Crystal; Space group; System; Functional; Remark; Result
orthorhombic AlPdY; -; (001)-oriented surface, 11.5 Å thick film; r²SCAN; -; "mean distance to the closest neighbouring atom 2.653 Å; height difference between the highest and lowest nuclei in the film 10.33 Å; minimum distance between any two atoms 2.561 Å"
YGe; Pnma; (100) surface, 7.9 Å film; r²SCAN; -; "mean distance to the closest neighbouring atom 2.779 Å; height difference between the highest and lowest nuclei in the film 6.373 Å; minimum distance between any two atoms 2.648 Å"
Al3Ni2CoZr3; -; film, in (10-10) orientation,, film thickness ~12 Å, plane indexed on the ordered lattice, Pt replacing the outermost Ni atoms; PBEsol; -; "mean distance to the closest neighbouring atom 2.531 Å; vertical distance between the top and bottom atoms 10.38 Å; distance from a substituent to the closest unsubstituted atom of the slab 2.564 Å"
Fe2Pd6Ag; -; (001) film, about 8 Å thick (on the ordered crystal's own axes), with Ni for the outermost Fe; PBEsol; -; "mean distance to the closest neighbouring atom 2.512 Å; vertical distance between the top and bottom atoms 6.237 Å; distance from a substituent to the closest unsubstituted atom of the slab 2.419 Å"
RhPt3; P4/mmm; (110) surface, 5.8 Å film; r²SCAN; -; "mean distance to the closest neighbouring atom 2.694 Å; height difference between the highest and lowest nuclei in the film 3.817 Å; minimum distance between any two atoms 2.668 Å"
InNaFr2F6; Fm-3m, cubic; (110)-oriented surface, 12.7 Å thick film; HSE06; -; "mean distance to the closest neighbouring atom 2.302 Å; height difference between the highest and lowest nuclei in the film 12.22 Å; minimum distance between any two atoms 2.030 Å"
Hf4S7Se; Cm, monoclinic; atomically thin sheet, 1-layer slab; r2SCAN+D3(BJ); -; "mean distance to the closest neighbouring atom 2.549 Å; vertical distance between the top and bottom atoms 3.092 Å; a 3.655 Å; cell parameter along the b axis 12.64 Å"
TiS2I2; P-1; sheet, 2 layers; HSE06+D3; -; "mean distance to the closest neighbouring atom 2.421 Å; vertical distance between the top and bottom atoms 10.78 Å; mean interlayer distance 6.971 Å"
SnSSe; F-43m, cubic; (001)-oriented surface, 10.6 Å thick film; HSE06; -; "mean distance to the closest neighbouring atom 2.570 Å; height difference between the highest and lowest nuclei in the film 8.498 Å; minimum distance between any two atoms 2.484 Å"
Ga3PdSc2; P6_3/mmc, hexagonal; (10-10)-oriented surface, 9.1 Å thick film; r²SCAN; -; "mean distance to the closest neighbouring atom 2.715 Å; height difference between the highest and lowest nuclei in the film 8.028 Å; minimum distance between any two atoms 2.499 Å"
MgPtPdGe; F-43m; (110) surface, 4.4 Å film; r²SCAN; -; "mean distance to the closest neighbouring atom 2.570 Å; height difference between the highest and lowest nuclei in the film 2.693 Å; minimum distance between any two atoms 2.508 Å"
InCe2; P6_3/mmc, hexagonal; (11-20)-oriented surface, 5.4 Å thick film; PBEsol; -; "mean distance to the closest neighbouring atom 2.832 Å; height difference between the highest and lowest nuclei in the film 3.098 Å; minimum distance between any two atoms 2.645 Å"
Ta5VMo4; P4/mmm; (110) surface, 4.5 Å film; r²SCAN; -; "mean distance to the closest neighbouring atom 2.600 Å; height difference between the highest and lowest nuclei in the film 2.164 Å; minimum distance between any two atoms 2.512 Å"
V2BaF12; P1, triclinic; atomically thin sheet, 1-layer slab; r2SCAN+D3(BJ); -; "mean distance to the closest neighbouring atom 1.840 Å; vertical distance between the top and bottom atoms 7.751 Å; a 4.845 Å; cell parameter along the b axis 9.387 Å"
Cu5Ni; P-3m1, trigonal; (11-20)-oriented surface, 6.3 Å thick film; r²SCAN; -; "mean distance to the closest neighbouring atom 2.435 Å; height difference between the highest and lowest nuclei in the film 4.908 Å; minimum distance between any two atoms 2.330 Å"
GaIrFeTi; F-43m, cubic; (110)-oriented surface, 8.4 Å thick film; r²SCAN; doubtful; "mean distance to the closest neighbouring atom 2.528 Å; height difference between the highest and lowest nuclei in the film 6.811 Å; minimum distance between any two atoms 2.496 Å"
CoY3Te; P2_1/m, monoclinic; (110)-oriented surface, 6.9 Å thick film; PBEsol; -; "mean distance to the closest neighbouring atom 2.672 Å; height difference between the highest and lowest nuclei in the film 6.240 Å; minimum distance between any two atoms 2.324 Å"
AgPtLa2Mg4; Amm2, orthorhombic; (010)-oriented surface, 6.6 Å thick film; r²SCAN; -; "mean distance to the closest neighbouring atom 2.798 Å; height difference between the highest and lowest nuclei in the film 4.485 Å; minimum distance between any two atoms 2.660 Å"
Zn2SrCs2Se4; C2/m, monoclinic; (010)-oriented surface, 8.4 Å thick film; HSE06; -; "mean distance to the closest neighbouring atom 2.706 Å; height difference between the highest and lowest nuclei in the film 6.859 Å; minimum distance between any two atoms 2.277 Å"
HfTiNbSn; P4mm; (110) surface, 7.4 Å film; r²SCAN; -; "mean distance to the closest neighbouring atom 2.828 Å; height difference between the highest and lowest nuclei in the film 5.640 Å; minimum distance between any two atoms 2.756 Å"
Rh2Ni3; R-3m; (10-11) surface, 6.7 Å film; PBEsol; -; "mean distance to the closest neighbouring atom 2.438 Å; height difference between the highest and lowest nuclei in the film 5.948 Å; minimum distance between any two atoms 2.371 Å"
SnCu2LaSb; -; film, in (110) orientation,, approximately 9 Å in thickness, {100}-oriented in the parent tetragonal frame, zinc in place of the outermost copper; PBEsol; -; "mean distance to the closest neighbouring atom 2.692 Å; vertical distance between the top and bottom atoms 7.373 Å; distance from a substituent to the closest unsubstituted atom of the slab 2.707 Å"
SnCuBa; P4/nmm, tetragonal; (100)-oriented surface, 4.7 Å thick film; r²SCAN; -; "mean distance to the closest neighbouring atom 2.790 Å; height difference between the highest and lowest nuclei in the film 2.670 Å; minimum distance between any two atoms 2.592 Å"
MgPb2S3; Immm; (001) surface, 12.2 Å film; HSE06; -; "mean distance to the closest neighbouring atom 2.685 Å; height difference between the highest and lowest nuclei in the film 10.13 Å; minimum distance between any two atoms 2.459 Å"
LiNbIrAl; F-43m; (110) surface, 4.3 Å film; r²SCAN; -; "mean distance to the closest neighbouring atom 2.514 Å; height difference between the highest and lowest nuclei in the film 3.048 Å; minimum distance between any two atoms 2.401 Å"
Zr2Nb; P4/nmm; (001) surface, 11.3 Å film; r²SCAN; -; "mean distance to the closest neighbouring atom 2.949 Å; height difference between the highest and lowest nuclei in the film 9.071 Å; minimum distance between any two atoms 2.769 Å"
Ga2AlB2As5; R3m; (11-20) surface, 7.5 Å film; r²SCAN; -; "mean distance to the closest neighbouring atom 2.229 Å; height difference between the highest and lowest nuclei in the film 6.709 Å; minimum distance between any two atoms 2.012 Å"
CsAsF4; C2, monoclinic; (100)-oriented surface, 7.6 Å thick film; HSE06; -; "mean distance to the closest neighbouring atom 2.012 Å; height difference between the highest and lowest nuclei in the film 6.009 Å; minimum distance between any two atoms 1.747 Å"
Mn3Si; Pmmn; (001) surface, 4.2 Å film; PBEsol; doubtful; "mean distance to the closest neighbouring atom 2.422 Å; minimum distance between any two atoms 2.421 Å"
ScYO3; R-3, rhombohedral; (10-11)-oriented surface, 4.5 Å thick film; HSE06; -; "mean distance to the closest neighbouring atom 2.114 Å; height difference between the highest and lowest nuclei in the film 3.010 Å; minimum distance between any two atoms 2.090 Å"
SnSrO3; R-3c, rhombohedral; (11-20)-oriented surface, 11.5 Å thick film; HSE06; -; "mean distance to the closest neighbouring atom 2.102 Å; height difference between the highest and lowest nuclei in the film 10.69 Å; minimum distance between any two atoms 1.940 Å"
AlIn2N2As; Imm2, orthorhombic; (100)-oriented surface, 9.2 Å thick film; r²SCAN; -; "mean distance to the closest neighbouring atom 2.041 Å; height difference between the highest and lowest nuclei in the film 8.453 Å; minimum distance between any two atoms 1.784 Å"